Computed values

Task: estimate the HSE06 hybrid DFT result for the (Sc_Si + B_C) complex in 4H-silicon carbide (in its lowest form at each charge) (remark: the pair may not be bound; not checked against measurements).
Answer: lowest eigenvalue of the elastic dipole tensor in charge state -2, with the Fermi level at the VBM (positive for lattice expansion) 17.5 eV, middle principal elastic dipole moment at charge -2, Fermi level at VBM (sign convention: positive expands the crystal) 23.1 eV and P1 in the -2 charge state for EF = Ev (elastic dipole principal values ordered P1 ≥ P2 ≥ P3, positive for dilatation of the crystal) 23.1 eV